compound & system & method & remark & free energy of reaction ΔG$_{r}$ (T = 25 °C) [kJ mol⁻¹] \\
\hline
aqueous reaction CH3COOH + In(OH)2(AsH2)(H2O) → In(OH)2(OC(O)(CH3))(H2O) + AsH3 & 1 M in pure H2O, no dissociation, no explicit solvent waters & ωB97M-V/C-PCM//B3LYP-D4 & checked against only a few measurements & 17.7 \\